polar orthorhombic (Pca21) Hf$_{0.5}$Zr$_{0.5}$O$_{2}$ with La on 6.25% of the cation sites and compensating vacancies on 1.56% of the O sites, (001) film, 0% biaxial strain, Hf$_{15}$Zr$_{15}$La$_{2}$O$_{63}$ SQS cell, homogeneous polarization switching with polar and spacer layers interchanged by r2SCAN+rVV10 (remark: not checked against measurements) → energy of the switched state relative to the initial state, with the dopant sites unchanged 30.4 meV per formula unit, c-axis spontaneous polarization, half the polarization change on switching 45.9 μC/cm²
polar orthorhombic (Pca21) Hf$_{0.5}$Zr$_{0.5}$O$_{2}$ with Sc on 6.25% of the cation sites and compensating vacancies on 1.56% of the O sites, -3% biaxially strained (111) film, disorder represented by a single Hf$_{15}$Zr$_{15}$Sc$_{2}$O$_{63}$ SQS, concerted polarization flip along the tetragonal pathway by LDA (remark: not checked against measurements) → energy of the switched state relative to the initial state, with the dopant sites unchanged 1.6 meV per formula unit, c-axis spontaneous polarization, half the polarization change on switching 56.1 μC/cm²
polar orthorhombic (Pca21) HfO2 with Ce on 6.25% of the cation sites, (111) film at +2% biaxial strain, one quasi-random Hf30Ce2O64 cell, uniform polarization reversal with the polar and spacer layers swapping roles by r2SCAN (remark: not checked against measurements) → energy of the switched state relative to the initial state, with the dopant sites unchanged 0.0 meV per formula unit, c-axis spontaneous polarization, half the polarization change on switching 44.2 μC/cm²
polar orthorhombic (Pca21) Hf$_{0.5}$Zr$_{0.5}$O$_{2}$ with Mn on 3.12% of the cation sites and compensating vacancies on 1.56% of the O sites, at zero stress, one Zr$_{16}$Hf$_{15}$MnO$_{63}$ SQS realization, spatially uniform switching, roles of polar and spacer layers exchanged by PBEsol (remark: not checked against measurements) → energy of the switched state relative to the initial state, with the dopant sites unchanged 16.8 meV per formula unit, c-axis spontaneous polarization, half the polarization change on switching 51.3 μC/cm²
polar orthorhombic (Pca21) Hf0.5Zr0.5O2 with Ga on 3.12% of the cation sites, Sc on 3.12% of the cation sites and compensating vacancies on 1.56% of the O sites, stress-free, one quasi-random Hf15Zr15GaScO63 cell, uniform polarization reversal with the polar and spacer layers swapping roles by r2SCAN+rVV10 (remark: not checked against measurements) → energy of the switched state relative to the initial state, with the dopant sites unchanged 19.7 meV per formula unit, c-axis spontaneous polarization, half the polarization change on switching 48.3 μC/cm²
polar orthorhombic (Pca21) ZrO2 with Lu on 12.5% of the cation sites and Nb on 12.5% of the cation sites, stress-free, one quasi-random Zr24Lu4Nb4O64 cell, uniform polarization reversal with the polar and spacer layers swapping roles by r2SCAN (remark: not checked against measurements) → energy of the switched state relative to the initial state, with the dopant sites unchanged -3.7 meV per formula unit, c-axis spontaneous polarization, half the polarization change on switching 50.5 μC/cm²
Ge-doped, O-deficient polar orthorhombic Pca2_1 ZrO$_{2}$ with Ge on 3.12% of cation sites and uncompensated vacancies on 1.56% of O sites, at zero stress, one Zr$_{31}$GeO$_{63}$ SQS realization, spatially uniform switching, roles of polar and spacer layers exchanged by r2SCAN+rVV10 (remark: not checked against measurements) → energy of the switched state relative to the initial state, with the dopant sites unchanged 17.7 meV per formula unit, c-axis spontaneous polarization, half the polarization change on switching 48.7 μC/cm²
Pca2₁ HfO$_{2}$ with Sc on 6.25% and Nb on 6.25% of the cation sites, at zero stress, one Hf$_{28}$Sc$_{2}$Nb$_{2}$O$_{64}$ SQS realization, spatially uniform switching, roles of polar and spacer layers exchanged by PBEsol (remark: not checked against measurements) → energy of the switched state relative to the initial state, with the dopant sites unchanged 1.2 meV per formula unit, c-axis spontaneous polarization, half the polarization change on switching 54.9 μC/cm²